We ran r2SCAN on MgGa12Al6 (space group R-3m) and found that its Bader partial charge averaged over Mg sites is 1.45 e, its Bader partial charge averaged over Ga sites is -0.59 e and its Bader partial charge averaged over Al sites is 0.95 e. We ran r2SCAN on Hf3Zr3MnBi2 (space group P-62m) and found that its Bader partial charge averaged over Hf sites is 0.78 e, its Bader partial charge averaged over Zr sites is 0.94 e, its Bader partial charge averaged over Mn sites is -1.79 e and its Bader partial charge averaged over Bi sites is -1.67 e. We ran r2SCAN on Pd5PtIn2 (space group Pbam) and found that its Bader partial charge averaged over Pd sites is -0.25 e, its Bader partial charge averaged over Pt sites is -0.57 e and its Bader partial charge averaged over In sites is 0.91 e. When Bi5Cu4S10 (space group C2/m) is calculated with r2SCAN, the Bader partial charge averaged over Bi sites is 1.31 e, the Bader partial charge averaged over Cu sites is 0.58 e and the Bader partial charge averaged over S sites is -0.89 e.